First-principles data

| crystal | symmetry | case | theory | remark | result | observed |
|---|---|---|---|---|---|---|
| bcc elemental iron | - | - | r²SCAN | - | theoretical electronic band gap 0.00 eV | band gap 0 eV (a metal, no gap) |
| orthorhombic AlFe3Mn2 | Cmmm, orthorhombic | - | r²SCAN | - | ρ 6.73 g cm⁻³; energy above the convex hull of competing phases 55 meV/atom; cohesive energy (E_coh) 4.08 eV per atom; density of states at the Fermi level 0.36 per eV per atom | - |
| hexagonal GaZnMn(10-11) slab | P6_3/mmc, hexagonal | - | r²SCAN | - | surface energy per unit area 1.08 J/m^2 | - |
| monoclinic sodium monosilicide (NaSi) | C2/c, monoclinic | start: r²SCAN | GW (G0W0@r2SCAN) | - | theoretical electronic band gap 1.98 eV | - |
| half-Heusler PdZrGe | - | - | the RPA on a second structure type (on r2SCAN's orbitals) | - | random phase approximation (RPA) energy difference, ZrBeSi prototype minus this structure 30 meV/atom; magnitude of the RPA energy difference from the ZrBeSi-type phase 30 meV/atom | - |
| Zr4MnCu | I422 | (100) surface | r²SCAN | - | surface energy per unit area 1.76 J/m^2 | - |
| zinc-blende InP | F-43m | - | an optimally tuned hybrid (PBE-based) | - | tuned fraction of short-range exact exchange 21.8 %; Wannier function spread (tuning orbital) 3.82 Å² | - |
| chalcopyrite silver aluminium diselenide | - | - | r²SCAN | - | compression modulus 59 GPa | - |
| rhombohedral Ru5Zr2Si3 | R-3m, rhombohedral | - | r²SCAN | - | magnetization M 0.00 μ_B/atom | - |
| Ruddlesden–Popper Ti2Sr3O7 | - | - | r2SCAN+U+rVV10 | - | compression modulus 159 GPa | - |
| Ag2HgTeBr2 | Cmc21 | (100) surface | r2SCAN+rVV10 | perhaps lowered by a distortion | surface energy per unit area 0.29 J/m^2 | - |
| orthorhombic cupric chromate (CuCrO4) | Cmcm, orthorhombic | - | spin-polarised G0W0@r2SCAN (with r2SCAN+U's spin-orbit coupling added) | - | exchange splitting of the conduction band edge from G0W0 on top of r2SCAN including spin-orbit coupling 0.00 eV; Eg (r²SCAN+G₀W₀+SOC) 2.01 eV; E(lowest empty d) − E_CBM (G₀W₀/r²SCAN + SOC) 0.00 eV | - |